Calculated properties

- surface reaction NH2* + O* → NH* + OH* on the Al-terminated NiAl(100) surface: r2SCAN+rVV10//rev-vdW-DF2 (remark: not checked against measurements) reaction energy (each species adsorbed separately) 0.84 eV
- clean GaN(10-10) surface, reaction NH3(g) → NH2* + H* (dissociative adsorption; NH2 goes to the B atom and H to the N atom) at two bonded surface atoms (bare B and bare N), surface supercell of 1.32 nm²: HSE06-D3(BJ)//r2SCAN+rVV10 (remark: not checked against measurements) reaction energy (from the separated reactants to the product) -1.28 eV
- the reaction SiN(CH3)2* + H* → HN(CH3)2* + Si* on Ni/Si-terminated NiSi(010) (axes b < a < c): r2SCAN+rVV10//rev-vdW-DF2 (remark: not checked against measurements) reaction energy (each species adsorbed separately) 0.34 eV
- α-cristobalite SiO2(101) surface with a single-silanol density of 4.9 nm⁻², reaction O-Sb(NMe2)2* + H2O → O-Sb(NMe2)(OH)* + HNMe2 (co-reactant's ligand exchange; following O-H* + Sb(NMe2)3 → O-Sb(NMe2)2* + HNMe2; the grafted Sb is bonded to one O of the surface), surface supercell of 1.63 nm²: HSE06-D3(BJ)//r2SCAN+rVV10 (remark: not checked against measurements; other bonds change too) reaction energy (from the separated reactants to the separated products) -0.26 eV, reaction energy (from the separated reactants to the adsorbed products, before desorption) -0.56 eV, desorption energy of the gaseous product 0.30 eV